formula, symmetry, functional, result
K3TaSe6, P1, PBEsol, volumetric mass density 4.11 g/cm³
LiYSe2, R-3m, r2SCANh, average volume per atom 23.1 Å³/atom